DFT results

Trimethylamine adsorbed on pristine TiN(100) (cell footprint 1.16 nm²) was studied in r2SCAN+rVV10, where its change in the cell's dipole moment on adsorption (positive if its positive end points outward) equals 0.36 e Å, its change in work function on adsorption equals -0.57 eV, its zero-point correction to the adsorption energy equals 0.06 eV and its harmonic entropy of adsorption (250 °C, 1 bar) equals -165 J/(mol K).
Within r2SCAN+rVV10, tricarbonyl(2,3-dimethylbutadiene)ruthenium adsorbed on amorphous HfO2 with 6.7 OH/nm² (cell footprint 1.19 nm²) (remark: one patch of a glass that a learned potential made) is found to have a change in the cell's dipole moment on adsorption (positive if its positive end points outward) of -0.07 e Å, a zero-point correction to the adsorption energy of 0.03 eV and a harmonic entropy of adsorption (250 °C, 1 bar) of -199 J/(mol K).
Within r2SCAN+rVV10, tricarbonyl(cycloheptatriene)molybdenum adsorbed on pristine Cu(111) (cell footprint 0.88 nm²) (remark: the adsorbed molecule has a nearly broken bond) is found to have a change in the cell's dipole moment on adsorption (positive if its positive end points outward) of 0.37 e Å, a change in work function on adsorption of -0.75 eV, a zero-point correction to the adsorption energy of -0.09 eV and a harmonic entropy of adsorption (250 °C, 1 bar) of -201 J/(mol K).
Within r2SCAN+rVV10, methanethiol adsorbed on pristine W(110) (cell footprint 1.13 nm²) is found to have a change in the cell's dipole moment on adsorption (positive if its positive end points outward) of 0.56 e Å, a change in work function on adsorption of -0.91 eV, a zero-point correction to the adsorption energy of 0.06 eV and a harmonic entropy of adsorption (250 °C, 1 bar) of -174 J/(mol K).
Within r2SCAN+rVV10, GeH4 adsorbed on dried amorphous SiO2 surface exposing strained Si sites (free OH density 1.4 nm⁻²) (cell footprint 1.45 nm²) (remark: one patch of a glass that a learned potential made; the slab has a lower form) is found to have a change in the cell's dipole moment on adsorption (positive if its positive end points outward) of 0.00 e Å, a zero-point correction to the adsorption energy of 0.03 eV and a harmonic entropy of adsorption (250 °C, 1 bar) of -112 J/(mol K).
WOCl4 adsorbed on amorphous Si3N4 with 4.3×10¹⁴ cm⁻² NH2 and 4.3×10¹⁴ cm⁻² NH (cell footprint 1.16 nm²) was studied in r2SCAN+rVV10 (remark: includes a surface proton's move; one patch of a glass that a learned potential made; the slab has a lower form), where its change in the cell's dipole moment on adsorption (positive if its positive end points outward) equals -1.19 e Å, its zero-point correction to the adsorption energy equals 0.05 eV and its harmonic entropy of adsorption (250 °C, 1 bar) equals -204 J/(mol K).
Trichloro(cyclopentadienyl)hafnium adsorbed on Cu2O(100) with a bridging OH density of 5.6 nm⁻², as a model of the native oxide on Cu (cell footprint 1.43 nm²) was studied in r2SCAN+rVV10 (remark: includes a rearrangement of the surface), where its change in the cell's dipole moment on adsorption (positive if its positive end points outward) equals 0.19 e Å, its zero-point correction to the adsorption energy equals 0.03 eV and its harmonic entropy of adsorption (250 °C, 1 bar) equals -202 J/(mol K).
Within r2SCAN+rVV10, bis(cyclopentadienyl)dimethylhafnium adsorbed on pristine Ru(0001) (cell footprint 1.01 nm²) is found to have a change in the cell's dipole moment on adsorption (positive if its positive end points outward) of 0.73 e Å, a change in work function on adsorption of -1.34 eV, a zero-point correction to the adsorption energy of -0.09 eV and a harmonic entropy of adsorption (250 °C, 1 bar) of -191 J/(mol K).
Within r2SCAN+rVV10, (dimethylamino)dimethyl(3,3,3-trifluoropropyl)silane adsorbed on amorphous Al2O3 with 7.2 OH/nm² (cell footprint 1.11 nm²) (remark: one patch of a glass that a learned potential made; the slab has a lower form) is found to have a change in the cell's dipole moment on adsorption (positive if its positive end points outward) of 0.54 e Å, a zero-point correction to the adsorption energy of 0.13 eV and a harmonic entropy of adsorption (250 °C, 1 bar) of -249 J/(mol K).
Within r2SCAN+rVV10, MoOF4 adsorbed on bare C54 TiSi2(001) surface (cell footprint 1.57 nm²) (remark: a lower, reacted state exists; the slab has a lower form) is found to have a change in the cell's dipole moment on adsorption (positive if its positive end points outward) of -0.38 e Å, a change in work function on adsorption of 0.41 eV, a zero-point correction to the adsorption energy of -0.01 eV and a harmonic entropy of adsorption (250 °C, 1 bar) of -165 J/(mol K).
Within r2SCAN+rVV10, dicarbonyl(cyclopentadienyl)(ethyl)ruthenium adsorbed on AlN(0001) with 75% of the surface Al atoms bearing NH2 and 25% bearing NH3 (cell footprint 1.00 nm²) (remark: the polar slab has an unscreened field) is found to have a change in the cell's dipole moment on adsorption (positive if its positive end points outward) of 0.07 e Å, a zero-point correction to the adsorption energy of 0.02 eV and a harmonic entropy of adsorption (250 °C, 1 bar) of -187 J/(mol K).
Bis(acetylacetonato)dioxomolybdenum adsorbed on amorphous Ta2O5 with 4.7 OH per nm² (1.27 nm² cell) was studied in r2SCAN+rVV10 (remark: one patch of a glass that a learned potential made; the slab has a lower form), where its change in the cell's dipole moment on adsorption (positive if its positive end points outward) equals 0.66 e Å, its zero-point correction to the adsorption energy equals 0.08 eV and its harmonic entropy of adsorption (250 °C, 1 bar) equals -263 J/(mol K).